HSE06+D3(BJ) run on trigonal Ga₄Al₄TeSe₇ [P3m1, trigonal], neutral vacant gallium site (site 4 of 4), 48-atom supercell finished: calculated widest gap near the Fermi level = 0.878 eV, calculated gap between filled and empty levels = 0.000 eV
LDA run on tetragonal magnesium germanium arsenide (MgGeAs₂) [I4̄2d, tetragonal] finished: calculated widest gap near the Fermi level = 0.612 eV, calculated gap between filled and empty levels = 0.612 eV
HSE06+D3(BJ) run on SrBi2S4 [R-3m], Sn substituting for Bi, 1 in 8 (remark: doubtful) finished: calculated widest gap near the Fermi level = 0.551 eV
WC run on rhombohedral ordered Hg₀.₅Mg₀.₅Te [R3m, rhombohedral] finished: calculated widest gap near the Fermi level = 0.203 eV, calculated gap between filled and empty levels = 0.203 eV
DD-RSH-CAM run on rhombohedral NaLi₂BiBr₆ [R3, rhombohedral] finished: calculated widest gap near the Fermi level = 5.288 eV, calculated gap between filled and empty levels = 5.288 eV
LDA run on Zn5Se4Te [Cm] finished: calculated widest gap near the Fermi level = 0.697 eV, calculated gap between filled and empty levels = 0.697 eV
LC-ωPBE+SOC run on CdInGaSe2Te2 [C2] finished: calculated widest gap near the Fermi level = 5.893 eV, calculated gap between filled and empty levels = 5.893 eV
HSE06 run on GaO [Immm], Si substituting for Ga, 1 in 18 finished: calculated widest gap near the Fermi level = 3.052 eV, calculated gap between filled and empty levels = 0.000 eV
HSE06 run on InGa3AlP5 [Imm2], As substituting for P (site 3 of 5), 4% As finished: calculated widest gap near the Fermi level = 2.092 eV, calculated gap between filled and empty levels = 2.092 eV
HSE06 run on MgZn3Se2Te2 [P3m1], Sb substituting for Zn (next to 1 Se and 3 Te), 1 in 12 (remark: doubtful) finished: calculated widest gap near the Fermi level = 0.849 eV, net spin moment of the cell = 1 μB, largest spin moment on one atom = 0.363 μB
evGW@r²SCAN run on tetragonal ordered AlAs₀.₇₅Sb₀.₂₅ [I4̄2m, tetragonal], phosphorus-on-arsenic substitution (site 1 of 2), 1 out of 15 finished: calculated widest gap near the Fermi level = 1.884 eV, calculated gap between filled and empty levels = 1.884 eV
optPBE-vdW run on rhombohedral Sc₃In₂Al₂N₇ [R3̄m, rhombohedral], zinc-on-indium substitution, 25% Zn-doped finished: calculated widest gap near the Fermi level = 0.210 eV, calculated gap between filled and empty levels = 0.000 eV